Within DFT-PBEsol, rhombohedral ordered InP0.5Sb0.5 in R3m is found to have a volume per atom of 30 Å^3/atom.
Within rev-vdW-DF2, O1-CoO2 in P-3m1 is found to have a near-Fermi-level density of states (DOS, window half-width ≈ 0.2 eV) of 0.912 states/eV per atom, a Fermi velocity averaged over the Fermi surface of 1.652 10⁵ m/s, a spin polarisation in the vicinity of the Fermi level of -40.56 % and a largest local magnetic moment (spin contribution) of 0.493 μB.
A 2D form of CdI2-type SnSe2 (1 monolayer) was studied in r²SCAN+rVV10, where its ionization potential (IP) equals 6.3 eV.
Within hybrid DFT (HSE06), trigonal Cs2KScV2O8 in P3m1 is found to have a computed Eg of 4.6 eV.
Within DFT-PBE, a (010)-oriented orthorhombic PtPdGeSi surface in Pmc2_1 (18.5 Å thick layer) is found to have a mean nearest-neighbor separation of 2.440 Å, a slab thickness between the outermost nuclei of 17.13 Å and a minimum atomic pair distance r_min of 2.339 Å.
Within PW91, a (0001)-oriented rhombohedral GaAlO3 surface in R-3 (17.7 Å thick layer) is found to have an EA of 2.8 eV.
Within PBE+D3(BJ), MgCdCl4 in C2/m is found to have an orientationally averaged effective hole mass (harmonic average) of 1.459 m_e, a shear modulus (VRH average) of 12.12 GPa and an E_VRH of 30.98 GPa.
Within DFT (LDA), a (11-20)-oriented hexagonal LiZnSb surface in P6_3mc (4.3 Å thick layer) is found to have a computed Eg of 0.9 eV.
Within DFT-PBEsol, a (110)-oriented tetragonal TaVC2 surface in P4/mmm (10.9 Å thick layer) (remark: doubtful: it includes the strain energy of another functional's geometry) is found to have a surface energy per unit area of 1.8 J/m².
Within MS2, tetragonal TiVO4 in I-4m2 is found to have a computed Eg of 0.0 eV.
Within r²SCAN+D3(BJ), Se substituting for Cl in alpha-BeCl2 in Ibam (12.5% Se) is found to have an a of 5.070 Å, a cell parameter along the b axis of 9.985 Å, a unit-cell parameter c of 5.227 Å, an average bond length at the dopant site (2 nearest neighbors) of 2.207 Å and a lattice volume change on a per-atom basis of 2.004 %.
Within PW91, a (001)-oriented tetragonal Cs2CdF4 surface in I4/mmm (7.4 Å thick layer) (remark: doubtful: it includes the strain energy of another functional's geometry) is found to have a surface energy per unit area of 0.1 J/m².
A slab cut parallel to the (110) plane of AlAs (thickness ≈ 10 Å, Sb substituted for the outermost As) was studied in PBE0@PBE, where its ionization potential (IP) equals 5.5 eV.
Within DFT-PBEsol, a (010)-oriented orthorhombic SnSi5 surface in Imm2 (film thickness: 5.9 Å, termination: H) is found to have an E_surf with the bulk solid and H2 molecules as reference states of 0.181 J/m².
Within LAK, Bi substituting for Ge in GeSi7 in P3m1 (1 in 4) (remark: doubtful: it includes the strain energy of another functional's geometry) is found to have a ΔE_sub of 2.3 eV.
6H-ZnS was studied in PET-OMat-S (machine-learned potential), where its formation energy per atom equals -0.8 eV atom⁻¹. Experimentally, ZnS (sphalerite, F-43m) has a formation enthalpy of -205.98 kJ/mol (298.15 K).